Simulation summary

We ran transition-state theory on optB88-vdW//r²SCAN+rVV10 on tetrakis(tert-butoxo)hafnium adsorbed on a full inhibitor layer of 3-hexyne (bound by hexyne → C6H9* + ½ H2; 3.2 per nm²), less one molecule per cell, on Ru(0001) (clean surface) (1.57 nm² surface unit cell, gas-phase pressure of 10 Pa) (remark: not checked against measurements; with estimated vibrations) and found that its log10 of the equilibrium fractional coverage of the molecular (non-dissociated) precursor state at 250 °C, ignoring its reactions is -7.1.
We ran PBEsol on rescaled r²SCAN geometries on a free-standing 1.73 nm thick (100) film of molybdenum (Mo) (No. 229) (11-layer slab at 300 K, current in the [001] direction) (remark: not checked against measurements) and found that its ballistic electrical conductance per unit transverse length is 20.6 G₀/nm, its ballistic conductance per unit area is 0.926 ×10¹⁵ S/m², its conductance per unit cross section relative to bulk in the ballistic limit is 0.705 and its σ/σ_bulk in the constant relaxation time approximation with τ = τ_bulk is 0.420.
We ran optB88-vdW//rev-vdW-DF2 on *CH2CH2I → *CH2CHI + *H over Ni(111) (remark: the same calculation in rev-vdW-DF2 missed its lab check; the path may rise further; only an estimate, as no saddle converged; a reactant or product has no intact minimum; further bonds break past the saddle) and found that its reaction barrier measured from the adsorbed reactant is 0.04 eV.
When Cu_4/Si(100)-(2×1) with each dimer capped by one OH and one H, all OH groups lying along one side of the row (energetically best mounded or standing shape) is calculated with r²SCAN+rVV10 (remark: may include a change of the surface itself; an atom lies within the surface), the shortest Cu-Cu internuclear distance in the cluster is 2.31 Å, the distance to the nearest surface H atom is 1.67 Å, the total Bader charge of the cluster is -0.37 e, the total Hirshfeld spin moment of the cluster is 0.0 Bohr magnetons and the adhesion energy relative to the free cluster frozen in its supported geometry (positive = bound) is 5.17 eV.
We ran r²SCAN+rVV10 on the reaction O-Sn(NMe2)3* → O-SnH(NMe2)2* + MeN=CH2 (β-hydride elimination; following O-H* + Sn(NMe2)4 → O-Sn(NMe2)3* + HNMe2; the grafted Sn is bonded to one O of the surface) on α-cristobalite SiO2(101) with 4.9 single silanols per nm² (1.63 nm² cell) (remark: not checked against measurements) and found that its reaction energy to separated products at the most favorable site found is 1.37 eV.
When an F atom (in F5H5HfN3W; bonded to W and Hf) of the adsorbed product of the step Hf-N-H* + WF6 → Hf-N-WF5* + HF (earlier: HfCl4 binds at N-H and loses Cl as HCl, then NH3 replaces the grafted group's Cl with NH2, releasing HCl (three times)) on β-Si3N4(0001) with 6.0 NH2 and 6.0 NH per nm² (coverage 0.67 per nm²) is calculated with r²SCAN ΔSCF on r²SCAN+rVV10 geometries (remark: not checked against measurements; the product may have lower forms), the F 1s BE shift (reference: F attached to W in WF6 vapor) is -4.53 eV, the F 1s initial-state shift vs. W-bound F in WF6(g) is -3.41 eV and the final-state contribution to the F 1s core-level shift relative to F bonded to W in gas-phase WF6 is -1.12 eV.
We ran CCSD(T)//ωB97X-D3(BJ) on F⁺ fragment ion production via e⁻ + Si(SiH3)F → Si(SiH3) + F⁺ + 2e⁻ in the gas phase (remark: not checked against measurements) and found that its 0 K thermochemical limit for the reaction is 23.29 eV.
We ran PBE0-D3(BJ)/SMD//B3LYP-D4 on the aqueous cleavage of the Si-C bond of SiF-CH2 at a corner of the cage Si4(CH2)6, whose other corners bear H (a cluster model of SiC) by water (associative route in pure H₂O, 3 explicit waters in addition to the reactants) (remark: this method missed its lab check) and found that its overall free-energy barrier ΔG‡ (25 °C, largest climb from the reactants or any earlier minimum) is 187.4 kJ/mol and its log10 of the per-bond transition state theory rate in s⁻¹ at 25 °C in pure H2O is -20.0.
We ran LAK with a full core hole on r²SCAN geometries on an O atom (neighbours In at 1.99 Å (which has 5 O), In at 2.06 Å (5 O), In at 2.17 Å (6 O)) in amorphous In-Ga oxide (In:Ga = 3:1) (defect-free, quenched sample 4, 1 eV broadening, energy scale calibrated to ZnO's measured peak) (remark: such values missed their lab check; a learned potential made the glass) and found that its O K-edge absorption onset at a cross section of 0.25 Mb is 530.94 eV, its O K-edge absorption centroid position in the 528–548 eV window is 538.36 eV, its O K-edge NEXAFS peak position (1st of 2) is 533.2 eV and its O K-edge NEXAFS peak energy (2nd peak out of 2) is 538.7 eV.
We ran r²SCAN+rVV10//rev-vdW-DF2 on CH3CHCH2* on Rh(111) (remark: the same calculation in rev-vdW-DF2 missed its lab check; the slab's lower magnetic state isn't used) and found that its ΔE_ads (negative for stable adsorption) is -1.54 eV and its ΔE_form (ref. CH4(g) and H2(g)) is 1.62 eV.
When a slab model of the monoclinic Hf0.5Zr0.5O2 (110) surface (P21/c, free-standing, 8 cation layers) (Hf and Zr ordered on alternate planes, bare 2×1 slab) is calculated with one-shot HSE06 on r²SCAN+rVV10 orbitals and geometries (remark: not checked against measurements; the k-mesh can miss a band edge), the EA (bulk band edge, higher-vacuum-level surface) is 1.38 eV and the bulk-referenced electron affinity (lower-vacuum-level side) is 1.34 eV.
When neodymium-doped ZrO2, monoclinic P21/c polymorph, 6.25% cation-site substitution, 1.56% of O sites vacant as compensation (+2% biaxial strain relative to the polar phase's (001) plane, lowest-energy orientation for this phase, one Zr30Nd2O63 SQS cell) is calculated with GGA-PBEsol (remark: not checked against measurements), the pseudocubic lattice parameter, shortest axis is 5.175 Å, the second-longest pseudocubic lattice parameter is 5.176 Å and the largest pseudocubic lattice parameter is 5.385 Å.